crystal & space group & theory & formation enthalpy [eV/atom] \\
\hline
tetragonal CTi4 & I4_1/amd, no. 141 & SOGGA & -0.29 \\
trigonal Ag2LaSb2Sr & P-3m1, no. 164 & PET-MAD-S 1.6 (machine-learned potential) & -0.84 \\
orthorhombic GaLaSe2 & Pmc2_1, no. 26 & PBEsol & -1.41 \\
SrSc2O4 & Cmcm & r2SCAN & -3.63 \\